a Si dangling bond (backed by three C) with N in place of the Si near the interface of SiO2 on the polar faces of 4H-SiC (model 3) (0.7 Å into the 4H-SiC from interface 1, the Si face, (0001), of 4H-SiC against SiO2) was studied in hybrid DFT (HSE06) (remark: one site in one model; one charge is only metastable; this method missed its lab check), where its (0/-1) charge transition level above the VBM of 4H-SiC equals 3.22 eV and its (-1/-2) charge transition level above the VBM of 4H-SiC equals 3.46 eV.